DFT results

Cu substituting for Sn (site 2 of 5) in Sn7ZnO8 (space group Amm2) (1 in 14) was studied in r²SCAN+rVV10, where its net spin magnetic moment per cell equals 1 Bohr magnetons and its maximum spin magnetic moment on a single atom equals 0.643 Bohr magnetons. NbTiHfN$_{3}$ (space group P3m1) was studied in SevenNet-0 (machine-learned potential), where its Hill shear modulus equals 87.04 GPa, its E$_{VRH}$ equals 236.7 GPa, its elastic tensor component C$_{11}$ equals 390.6 GPa, its elastic tensor component C$_{12}$ equals 211.1 GPa, its elastic tensor component C$_{13}$ equals 244.4 GPa and its elastic tensor component C$_{33}$ equals 348.3 GPa. In$_{2}$CdAlAg$_{4}$La$_{2}$ (space group P4mm) was studied in vdW-DF3-opt1 (remark: doubtful: the cell and its end members may not have kept one structure), where its mixing enthalpy with respect to P4/mmm LaAg$_{2}$AlIn and P4/mmm LaAg$_{2}$CdIn equals 1.894 meV/atom. Within rVV10, ordered PtSe$_{1.8}$Te$_{0.2}$ (space group Cm) is found to have an E$_{f}$ of -0.35 eV/atom.